Calculated properties

Compound & Space group & Case & Functional & Remark & Result \\
\hline
an extra Ru atom in amorphous HfSiO4 & - & mean over cells' lowest sites & PBEsol on r2SCAN geometries & not checked against measurements; a learned potential made the glass; this method may prefer other sites & transition level above valence band (+3/+2) 1.45 eV; transition level above valence band (+2/+1) 2.01 eV; transition level above valence band (+1/0) 2.33 eV \\
gallium(III) nitride (GaN) & - & Cu_i & DD-RSH-CAM & not converged with the cell's size; a lower state may be missing; less sure for a partly filled d or f shell; this method missed its lab check & transition level above valence band (+2/+1) 0.62 eV; transition level below conduction band (+2/+1) 3.02 eV \\
IGZO (InGaZnO4) & P2/m & Al_Ga-O_i complex, ordered cations, ground-state configuration in each charge state & DFT (r2SCAN) & one charge would lose its carrier to a band; not checked against measurements & transition level above valence band (+2/+1) -0.66 eV; pressure coefficient of the transition level's height above the valence band (+2/+1) -21 meV/GPa; pressure coefficient of the transition level's depth below the conduction band (+2/+1) 40 meV/GPa \\
vacancy of Mo in free-standing monolayer MoS2 (2H) under 2% biaxial compression & - & - & hybrid DFT (HSE06) & such values missed their lab check & transition level above valence band (-1/-2) 2.28 eV; transition level below conduction band (-1/-2) 0.22 eV; transition level relative to the vacuum level (-1/-2) -4.00 eV \\
hexagonal lanthana & P-3m1 & Gd_La & hybrid DFT (HSE06) & r2SCAN misplaces the host's 4f levels; the carriers may be the host's own; a charge may not be stable; the host's gap may be too narrow & transition level above valence band (+2/0) 0.92 eV; transition level below conduction band (+2/0) 4.35 eV \\
sapphire (aluminum oxide) & - & Pd_i & G₀W₀@r2SCAN + r2SCAN relaxation energies & a lower state may be missing; less sure for a partly filled d or f shell; the host's gap may be too narrow; not converged with the cell's size; not checked against measurements & transition level above valence band (+1/0) 4.92 eV; transition level above valence band (0/-2) 7.79 eV \\
zinc-blende InSb & F-43m & Si on Sb's site & HSE06 + a hydrogenic model with r2SCAN's band mass & an unsure finite-size correction; spin-orbit coupling matters here, and is left out; this method missed its lab check & transition level above valence band (0/-1) 0.02 eV; transition level below conduction band (0/-1) 0.35 eV \\
cubic Sc2O3 & Ia-3 & S on O's site & r2SCAN with HSE06 band edges & the host's gap may be too narrow & transition level above valence band (+2/0) 1.89 eV; transition level below conduction band (+2/0) 3.80 eV \\